Pd at an Zr site in a-Ru50Zr50, mean over sites / RPBE on r²SCAN geometries (remark: the same calculation in r2SCAN missed its lab check; a learned potential made the glass; some hops end in hardly any well; only 1 site gave a value; sites were chosen for an easy hop of the host's atom) / vacancy-hop activation energy relative to Zr self-diffusion (migration barrier difference minus binding energy): 0.00 eV